Calculated properties

| Compound | Symmetry | Theory | Result |
|---|---|---|---|
| Pt₂NiGe | P4/mmm | r²SCAN | net magnetic moment 0.00 μB/atom |
| La₆RhIn₃ | Pnnm | r²SCAN | electrons per atom (filled shells, In 5s) 1.2; band centre from the Fermi level (filled shells, In 5s) -5.19 eV; electrons per atom (filled shells, In 5p) 2.1; band centre from the Fermi level (filled shells, In 5p) -1.17 eV |
| Zr₂Cr₃Mn | C2/m | r²SCAN | Curie temperature 1230 K; mean field temperature 2200 K; Curie Weiss temperature -1880 K; magnon bandwidth 645 meV |
| W₃Se₄S₂ | P6̄m2 | r2SCAN+rVV10 shifted to the HSE06 gap | refractive index at long wavelengths 3.37; electronic permittivity 11.4; refractive index at 589 nm 4.11; birefringence at long wavelengths 0.715; birefringence at 589 nm 1.431; onset of direct absorption at 1 per μm 1.91 eV |